DFT results

ordered Hg0.8Zn0.2S0.8Te0.2 (space group Imm2) by PET-MAD-S 1.6 (machine-learned potential) -> arithmetic mean of the Voigt and Reuss shear moduli 14.10 GPa, E_VRH 38.94 GPa, isotropic Poisson ratio (VRH) 0.381, v_L (polycrystal) 3.214 km s⁻¹, transverse elastic wave velocity in the polycrystal 1.410 km s⁻¹, θ_D^el 159.4 K
La2Pt2O3N (space group Fmmm) by MACE-MPA-0 (machine-learned potential) (remark: doubtful: it relaxed to a cell whose proportions differ from the given one's by over 8%) -> arithmetic mean of the Voigt and Reuss shear moduli 36.09 GPa, E_VRH 96.87 GPa, isotropic Poisson ratio (VRH) 0.342, v_L (polycrystal) 3.822 km s⁻¹, transverse elastic wave velocity in the polycrystal 1.873 km s⁻¹, θ_D^el 255.5 K
Cu2GeHgS2Te2 (space group C2) by MACE-MPA-0 (machine-learned potential) -> arithmetic mean of the Voigt and Reuss shear moduli 17.55 GPa, E_VRH 46.67 GPa, isotropic Poisson ratio (VRH) 0.329, v_L (polycrystal) 3.395 km s⁻¹, transverse elastic wave velocity in the polycrystal 1.713 km s⁻¹, θ_D^el 195.6 K
K2Li2SeS (space group Imma) by PBEsol -> arithmetic mean of the Voigt and Reuss shear moduli 17.46 GPa, E_VRH 43.30 GPa, highest Γ-point phonon frequency of the simulation cell 393.9 cm^-1, formation energy referenced to the P4/nmm phases of KLiSe and KLiS 4.377 meV atom⁻¹, isotropic Poisson ratio (VRH) 0.240, v_L (polycrystal) 4.515 km s⁻¹
AlH4Na (space group Cmcm) by PET-MAD-S 1.6+D3(BJ) (machine-learned potential) -> arithmetic mean of the Voigt and Reuss shear moduli 7.90 GPa, E_VRH 20.23 GPa, isotropic Poisson ratio (VRH) 0.280, v_L (polycrystal) 4.669 km s⁻¹, transverse elastic wave velocity in the polycrystal 2.582 km s⁻¹, θ_D^el 368.0 K
Au3CdRh2Zn6 (space group I4mm) by PET-OMat-S (machine-learned potential) -> arithmetic mean of the Voigt and Reuss shear moduli 30.25 GPa, E_VRH 82.93 GPa, highest Γ-point phonon frequency of the simulation cell 222.3 cm^-1, formation energy referenced to the P4/mmm phases of RhAu2Zn3 and RhCd2Zn3 -8.020 meV atom⁻¹, isotropic Poisson ratio (VRH) 0.371, v_L (polycrystal) 3.588 km s⁻¹
ordered Rb0.5K0.5TlCl2 (space group P2/m) by PET-MAD-S 1.6 (machine-learned potential) -> arithmetic mean of the Voigt and Reuss shear moduli 7.92 GPa, E_VRH 20.80 GPa, isotropic Poisson ratio (VRH) 0.313, v_L (polycrystal) 2.640 km s⁻¹, transverse elastic wave velocity in the polycrystal 1.377 km s⁻¹, θ_D^el 142.2 K
YCu3Ge (space group P4mm) by PET-MAD-S 1.6 (machine-learned potential) -> arithmetic mean of the Voigt and Reuss shear moduli 48.61 GPa, E_VRH 126.3 GPa, elastic constant C11 162.4 GPa, elastic constant C12 54.40 GPa, elastic constant C13 91.47 GPa, elastic constant C33 149.6 GPa
cubic perovskite BaSiO3 (space group Pm-3m) by MACE-MPA-0 (machine-learned potential) -> arithmetic mean of the Voigt and Reuss shear moduli 100.9 GPa, E_VRH 255.1 GPa, elastic constant C11 226.1 GPa, elastic constant C12 157.1 GPa, elastic constant C44 199.2 GPa, isotropic Poisson ratio (VRH) 0.264
Ba2HfFeO6 (space group Fm-3m) by PBEsol (remark: doubtful) -> arithmetic mean of the Voigt and Reuss shear moduli 109.0 GPa, E_VRH 271.6 GPa, elastic constant C11 326.6 GPa, elastic constant C12 103.8 GPa, elastic constant C44 107.4 GPa, isotropic Poisson ratio (VRH) 0.246
Al4P3N (space group P-43m) by LDA -> arithmetic mean of the Voigt and Reuss shear moduli 59.36 GPa, E_VRH 150.0 GPa, highest Γ-point phonon frequency of the simulation cell 526.0 cm^-1, formation energy referenced to the F-43m phases of AlP and AlN 181.6 meV atom⁻¹, isotropic Poisson ratio (VRH) 0.263, Vickers hardness (empirical model) 8.964 GPa
Cl4Ga2HgPb (space group C2/m) by PET-OMAD-S (machine-learned potential) -> arithmetic mean of the Voigt and Reuss shear moduli 8.12 GPa, E_VRH 21.58 GPa, isotropic Poisson ratio (VRH) 0.329, v_L (polycrystal) 2.420 km s⁻¹, transverse elastic wave velocity in the polycrystal 1.222 km s⁻¹, θ_D^el 137.1 K
GaN2SbSc4 (space group P-6m2) by PET-OMat-S (machine-learned potential) -> arithmetic mean of the Voigt and Reuss shear moduli 65.80 GPa, E_VRH 163.7 GPa, elastic constant C11 194.8 GPa, elastic constant C12 75.27 GPa, elastic constant C13 52.25 GPa, elastic constant C33 210.0 GPa
Au3Cu2 (space group Immm) by SevenNet-0 (machine-learned potential) (remark: doubtful: it relaxed to a cell whose proportions differ from the given one's by over 8%) -> arithmetic mean of the Voigt and Reuss shear moduli 18.83 GPa, E_VRH 53.95 GPa, isotropic Poisson ratio (VRH) 0.432, v_L (polycrystal) 3.228 km s⁻¹, transverse elastic wave velocity in the polycrystal 1.114 km s⁻¹, θ_D^el 150.6 K
CsCl-type BrCs by PBEsol -> arithmetic mean of the Voigt and Reuss shear moduli 9.51 GPa, E_VRH 23.79 GPa, elastic constant C11 31.24 GPa, elastic constant C12 8.19 GPa, elastic constant C44 8.37 GPa; vs experimental value: shear modulus 8.8 GPa (cubic, 293 K, polycrystal average from single-crystal data), Young's modulus 22 GPa, C11 30.7 GPa, C12 8.4 GPa (CsCl type, single crystal, 298 K), C44 7.5 GPa (CsCl structure, single crystal, 298 K, adiabatic, ultrasonic)
O8PbSi2Sn (space group P2/m) by PET-OMAD-S (machine-learned potential) -> arithmetic mean of the Voigt and Reuss shear moduli 112.2 GPa, E_VRH 287.0 GPa, isotropic Poisson ratio (VRH) 0.279, v_L (polycrystal) 7.334 km s⁻¹, transverse elastic wave velocity in the polycrystal 4.061 km s⁻¹, θ_D^el 617.6 K